{"compound": "Cd3O4Sr", "space_group": "Cmmm", "method": "DFT (r2SCAN)", "net magnetization [μ_B/atom]": 0.00}
{"compound": "Rh2NbIn", "space_group": "I4/mmm", "method": "r²SCAN+rVV10", "net magnetization [μ_B/atom]": 0.00}
{"compound": "Al2GaSb3", "space_group": "Cc", "method": "r²SCAN+rVV10", "net magnetization [μ_B/atom]": 0.00}
{"compound": "Mg3SeS2", "space_group": "Cmc21", "method": "hybrid DFT (HSE06)", "net magnetization [μ_B/atom]": 0.00}
{"compound": "La2GeS", "space_group": "R-3m", "method": "DFT (r2SCAN)", "net magnetization [μ_B/atom]": 0.00}
{"compound": "Cs2Pt(IO3)6", "space_group": "R-3", "method": "DFT (r2SCAN)", "net magnetization [μ_B/atom]": 0.00}
{"compound": "Bi3SbSe6", "space_group": "P21/m", "method": "r²SCAN+D4", "net magnetization [μ_B/atom]": 0.00}
{"compound": "Al5Mn2Sc", "space_group": "I4/mmm", "method": "DFT-PBEsol", "net magnetization [μ_B/atom]": 0.00}
{"compound": "ordered BeCdSi2As3.875P0.125", "space_group": "P1", "method": "r²SCANh", "net magnetization [μ_B/atom]": 0.00}
{"compound": "LiRh2Bi", "space_group": "Fm-3m", "method": "DFT (r2SCAN)", "net magnetization [μ_B/atom]": 0.00}
{"compound": "SmHf2N3", "space_group": "I4/mmm", "method": "DFT (r2SCAN)", "remark": "4f moments left out", "net magnetization [μ_B/atom]": 0.00}
{"compound": "Bi7InO32Sb8", "space_group": "C2", "method": "DFT (r2SCAN)", "net magnetization [μ_B/atom]": 0.00}